First-principles data

Crystal, Space group, System, Method, Remark, Magnetic moment per atom [μ_B/atom]
HfNbMn2, P4/mmm, "(110) surface, 6.5 Å film", MVS, -, 0.89
CoTiRhSe4, Cm, "(010) surface, 7.0 Å film", DFT (PBEsol), -, 0.00
Mn3Ir, Fm-3m, -, OFR2, -, 3.01
ZrMoO4, No. 141, -, hybrid DFT (HSE06), -, 0.33
Ir2Co4Ni, No. 44, -, vdW-DF2, -, 0.77
(110) MoMnFeAl surface, No. 216, 8.2 Å thick film, rMS-RPBEl, -, 0.50
CrCo3, Pm-3m, -, DFT (r2SCAN), "doubtful: the cells may be in different spin or electronic states, so their differences needn't come from the stated change", 1.06
CoFCl, No. 11, -, hybrid DFT (HSE06), -, 1.00